Calculated properties

bare, unpassivated NiSi(010) (space group No. 62, Pnma setting, b shortest), Cr atom (bonded to 6 C) of intact adsorbed Cr(CO)6, coverage 0.89 per nm² | PBEsol ΔSCF on r2SCAN+rVV10 geometries (remark: its lab check passed, but had no case like this; the thin slab distorts; the surface is metastable, as it has a lower form; its calibration, in a metal, may not carry over; at best metastable, as a reacted form is lower; less sure for a transition metal in a compound) | Cr 2p3/2 binding energy (referenced to the Fermi level, calibrated to one measured line): 574.46 eV